Simulation summary

C$_{32}$H$_{34}$N$_4$O$_{10}$ (space group P$\bar{1}$, #2) / r2SCAN+rVV10 shifted to the HSE06 gap / long-wavelength refractive index: 1.78 / ε$_{inf}$: 3.16 / index of refraction at 589 nm: 1.78 / zero-frequency electronic birefringence Δn(0): 0.364 / optical birefringence at 589 nm: 0.531 / direct optical absorption onset E$_{onset}$ at 1 μm⁻¹: 1.82 eV